At the MACE-MPA-0 (machine-learned potential) level, Fe6CoNiB8 (Pm) shows an enthalpy of formation of -0.4 eV atom⁻¹.

At the LDA level, K2As2SnS6 (P-3) shows an enthalpy of formation of -0.7 eV atom⁻¹.

At the PBEsol level, Al3AsSb2 (Imm2) shows an enthalpy of formation of -0.2 eV atom⁻¹.

According to PBEsol, Li4ZrTiO6 (C2) has an enthalpy of formation of -2.8 eV atom⁻¹.

According to rev-vdW-DF2, a two-dimensional structure of AlPN2 (C2/m) (number of layers: 1) has an enthalpy of formation of -0.6 eV atom⁻¹.

At the r2SCAN level, Ge3Si7 (Imm2) shows an enthalpy of formation of 0.0 eV atom⁻¹.

According to PBE, HfZr7N8 (C2/m) (remark: doubtful: it includes the strain energy of another functional's geometry) has an enthalpy of formation of -1.7 eV atom⁻¹.

According to PBE, zinc tin trioxide (C2/m) has an enthalpy of formation of -1.5 eV atom⁻¹.

According to PBEsol, Ta2NbV3N6 (P-6) has an enthalpy of formation of -1.3 eV atom⁻¹.

According to LDA, L12 Fe3Ga has an enthalpy of formation of -0.1 eV atom⁻¹.

At the PBE level, C11b niobium disilicide (I4/mmm) shows an enthalpy of formation of -0.5 eV atom⁻¹. In the lab, NbSi2 (P6222) shows a formation enthalpy of -32.1 kcal/mol (298 K).

At the RPBE level, LuInO3 (R-3) shows an enthalpy of formation of -2.4 eV atom⁻¹.